Calculated properties

Q: What does PBE+D3(BJ) give for a neutral v<sub>Sb</sub> center (next to 4 In) in trigonal AlAsIn<sub>2</sub>Sb<sub>2</sub> (P3m1, trigonal) (24-atom cell) (remark: doubtful: the moment doesn't fit the electron count, so bands are partly filled on this k-mesh)?
A: The net spin magnetic moment per cell is 0.653 μB and the max. atomic spin moment m<sub>s</sub> is 0.133 μB.

Q: What does DFT (PBE) give for a neutral v<sub>Si</sub> center (site 2 of 2) in tetragonal ordered Hf<sub>0.5</sub>Zr<sub>0.5</sub>SiO<sub>4</sub> (I-4, tetragonal) (60-atom cell)?
A: The net spin magnetic moment per cell is 4 μB and the max. atomic spin moment m<sub>s</sub> is 0.635 μB.

Task: estimate the DFT (PBEsol) result for a neutral Bi<sub>Te</sub> center (next to 3 Mn) in a sheet of Bi<sub>2</sub>MnTe<sub>4</sub> (under +0.8% of biaxial strain in its plane, 28-atom cell).
Answer: net spin magnetic moment per cell 19 μB and max. atomic spin moment m<sub>s</sub> 4.053 μB

Task: estimate the DFT (PBE) result for a N<sub>O</sub> center in rutile-type O<sub>2</sub>Si (25% N).
Answer: net spin magnetic moment per cell 0.995 μB

Q: What does rVV10 give for an Al<sub>Mn</sub> center in monoclinic FeH<sub>4</sub>MnO<sub>4</sub> (P2/m, monoclinic) (1 in 4) (remark: not the ground state)?
A: The net spin magnetic moment per cell is 30.07 μB and the max. atomic spin moment m<sub>s</sub> is 4.151 μB.

Q: What does r2SCAN meta-GGA give for an Ag<sub>Mg</sub> center in gamma-Mg<sub>2</sub>O<sub>4</sub>Si (1 in 16)?
A: The net spin magnetic moment per cell is 1 μB and the max. atomic spin moment m<sub>s</sub> is 0.406 μB.

Q: What does DFT (PBEsol) give for a neutral In interstitial in ScInSi2O7 (C2) (33-atom cell)?
A: The net spin magnetic moment per cell is 1 μB and the max. atomic spin moment m<sub>s</sub> is 0.168 μB.

Task: estimate the revPBE result for a N<sub>C</sub> center (next to 3 C and 1 Si) in rhombohedral C<sub>3</sub>Si (R3m, rhombohedral) (under -0.75% of biaxial strain in the (0001) plane ({111} on the underlying cubic axes), 1 in 21).
Answer: net spin magnetic moment per cell 1 μB and max. atomic spin moment m<sub>s</sub> 0.253 μB

Q: What does DFT (PBEsol) give for a neutral v<sub>Ga</sub> center (site 1 of 2) in tetragonal ordered In<sub>0.125</sub>Ga<sub>0.625</sub>Al<sub>0.25</sub>N (I-4m2, tetragonal) (32-atom cell) (remark: doubtful: the moment doesn't fit the electron count, so bands are partly filled on this k-mesh)?
A: The net spin magnetic moment per cell is 1.789 μB and the max. atomic spin moment m<sub>s</sub> is 0.373 μB.

Q: What does r2SCAN meta-GGA give for a neutral v<sub>In</sub> center in spinel In<sub>2</sub>MgO<sub>4</sub> (Fd-3m, cubic) (28-atom cell) (remark: doubtful)?
A: The net spin magnetic moment per cell is 3 μB.

Task: estimate the DFT (PBEsol) result for a neutral Mg<sub>Co</sub> center in orthorhombic CoGeMgO<sub>4</sub> (Imma, orthorhombic) (28-atom cell).
Answer: net spin magnetic moment per cell 3 μB and max. atomic spin moment m<sub>s</sub> 2.314 μB

Task: estimate the PBE+D3(BJ) result for a neutral v<sub>P</sub> center in trigonal ordered AlAs<sub>0.5</sub>P<sub>0.5</sub> (P3m1, trigonal) (36-atom cell) (remark: doubtful).
Answer: net spin magnetic moment per cell 0.250 μB and max. atomic spin moment m<sub>s</sub> 0.066 μB

Q: What does r2SCAN meta-GGA give for a neutral Ga vacancy in YIn2GaN4 (Cm) (32-atom cell) (remark: doubtful)?
A: The net spin magnetic moment per cell is 3 μB.

Task: estimate the DFT (PBE) result for an As<sub>Te</sub> center (next to 3 Sb) in a sheet of BiSSbTe<sub>2</sub> (7.14% As) (remark: doubtful: the moment doesn't fit the electron count, so bands are partly filled on this k-mesh).
Answer: net spin magnetic moment per cell 0.623 μB and max. atomic spin moment m<sub>s</sub> 0.092 μB

Task: estimate the DFT (PBEsol) result for a neutral Ga vacancy in wurtzite GaN (P63mc) (36-atom cell) (remark: doubtful).
Answer: net spin magnetic moment per cell 2.988 μB

Task: estimate the rVV10 result for an As<sub>Te</sub> center (site 5 of 7) in trigonal ordered W<sub>0.25</sub>Mo<sub>0.75</sub>Se<sub>0.25</sub>Te<sub>1.75</sub> (P3m1, trigonal) (1 in 28) (remark: doubtful: the moment doesn't fit the electron count, so bands are partly filled on this k-mesh).
Answer: net spin magnetic moment per cell 0.624 μB and max. atomic spin moment m<sub>s</sub> 0.080 μB

Task: estimate the DFT-LDA result for a neutral v<sub>H</sub> center in α-H<sub>2</sub>Mg (P4<sub>2</sub>/mnm, tetragonal) (48-atom cell).
Answer: net spin magnetic moment per cell 1 μB and max. atomic spin moment m<sub>s</sub> 0.034 μB

Q: What does HSE06 hybrid DFT give for a neutral v<sub>P</sub> center (next to 4 Al) in trigonal Al<sub>3</sub>As<sub>2</sub>BP<sub>2</sub> (P3m1, trigonal) (32-atom cell) (remark: doubtful)?
A: The net spin magnetic moment per cell is 0.500 μB and the max. atomic spin moment m<sub>s</sub> is 0.040 μB.

Task: estimate the DFT (PBEsol) result for a Cd<sub>In</sub> center in hexagonal In<sub>2</sub>MgN<sub>4</sub>Ti (P-6m2, hexagonal) (1 in 8) (remark: doubtful).
Answer: net spin magnetic moment per cell 0.182 μB and max. atomic spin moment m<sub>s</sub> 0.064 μB

Task: estimate the DFT (PBE) result for a neutral Va<sub>V</sub> center in rhombohedral BaNb<sub>2</sub>O<sub>11</sub>V<sub>2</sub> (R-3m, rhombohedral) (32-atom cell) (remark: doubtful: the moment doesn't fit the electron count, so bands are partly filled on this k-mesh).
Answer: net spin magnetic moment per cell 4.705 μB and max. atomic spin moment m<sub>s</sub> 1.272 μB

Task: estimate the PBE+D3 result for a neutral Al interstitial in Al4Se3S (P3m1) (32-atom cell) (remark: doubtful).
Answer: net spin magnetic moment per cell 0.340 μB and max. atomic spin moment m<sub>s</sub> 0.061 μB

Q: What does WC give for a vanadium-for-cadmium substitution in rhombohedral ordered Mg<sub>0.5</sub>Cd<sub>0.5</sub>Te (R3m, rhombohedral) (under +0.75% of biaxial strain in the (0001) plane ({111} on the underlying cubic axes), 25% V)?
A: The net spin magnetic moment per cell is 3 μB and the max. atomic spin moment m<sub>s</sub> is 2.431 μB.

Task: estimate the vdW-DF result for a P<sub>S</sub> center (site 1 of 3) in monoclinic ordered Cd<sub>0.8</sub>Zn<sub>0.2</sub>S<sub>0.6</sub>Se<sub>0.4</sub> (Cm, monoclinic) (1 in 9) (remark: doubtful).
Answer: net spin magnetic moment per cell 0.356 μB and max. atomic spin moment m<sub>s</sub> 0.107 μB

Task: estimate the PBE+D3(BJ) result for a neutral Pb vacancy in MgPbI4 (P-3m1) (24-atom cell) (remark: doubtful).
Answer: net spin magnetic moment per cell 0.107 μB and max. atomic spin moment m<sub>s</sub> 0.008 μB

Q: What does PBEsol+D3 give for a C<sub>N</sub> center in tetragonal HLi<sub>4</sub>N (I4<sub>1</sub>/a, tetragonal) (1 in 10)?
A: The net spin magnetic moment per cell is 1 μB and the max. atomic spin moment m<sub>s</sub> is 0.570 μB.

Q: What does DFT (PBE) give for an Au<sub>Mg</sub> center in rhombohedral ordered Mg<sub>0.5</sub>Cd<sub>0.5</sub>Sn<sub>0.5</sub>Si<sub>0.5</sub>O<sub>3</sub> (R3, rhombohedral) (1 in 4)?
A: The net spin magnetic moment per cell is 1 μB and the max. atomic spin moment m<sub>s</sub> is 0.483 μB.

Q: What does PBE+D3 give for O substituting for N (site 2 of 4) in alpha-Si3N4 (P31c) (1 in 16) (remark: doubtful)?
A: The net spin magnetic moment per cell is 0.434 μB and the max. atomic spin moment m<sub>s</sub> is 0.036 μB.

Q: What does PBE+D3(BJ) give for a neutral N<sub>i</sub> center in trigonal AlGaInN<sub>3</sub> (P3m1, trigonal) (36-atom cell)?
A: The net spin magnetic moment per cell is 1 μB and the max. atomic spin moment m<sub>s</sub> is 0.524 μB.

Task: estimate the PBE+D3(BJ) result for a Sb<sub>Cd</sub> center in defect chalcopyrite Al<sub>2</sub>CdTe<sub>4</sub> (1 in 5).
Answer: net spin magnetic moment per cell 1 μB and max. atomic spin moment m<sub>s</sub> 0.200 μB

Q: What does DFT-LDA give for a neutral P vacancy (next to 1 Al, 1 Ga and 2 In) in In2AlGaP3As (Amm2) (32-atom cell) (remark: doubtful)?
A: The net spin magnetic moment per cell is 0.000 μB and the max. atomic spin moment m<sub>s</sub> is 0.000 μB.

Task: estimate the DFT (PBE) result for a neutral La<sub>i</sub> center in hexagonal La<sub>2</sub>O<sub>3</sub> (30-atom cell) (remark: doubtful: the moment doesn't fit the electron count, so bands are partly filled on this k-mesh).
Answer: net spin magnetic moment per cell 0.625 μB and max. atomic spin moment m<sub>s</sub> 0.058 μB

Q: What does optB88-vdW give for a Sb<sub>Sn</sub> center in trigonal Se<sub>6</sub>Sn<sub>2</sub>Ti (P-3m1, trigonal) (1 in 8) (remark: doubtful: the moment doesn't fit the electron count, so bands are partly filled on this k-mesh)?
A: The net spin magnetic moment per cell is 0.549 μB and the max. atomic spin moment m<sub>s</sub> is 0.064 μB.